- germanium [Fd-3m, cubic], ordered alloy formed by replacing 1 out of every 16 Ge atoms with P, neutral Ge15P supercell, space group R3m, uniaxial tension along [111], all other stress components relaxed: r2SCAN true tensile stress (at 1% tensile strain) 0.94 GPa, true tensile stress (at 2.5% tensile strain) 2.60 GPa, true tensile stress (at 5% tensile strain) 5.11 GPa, true tensile stress (at 7.5% tensile strain) 7.43 GPa, true tensile stress (at 10% tensile strain) 9.43 GPa, true tensile stress (at 12.5% tensile strain) 11.0 GPa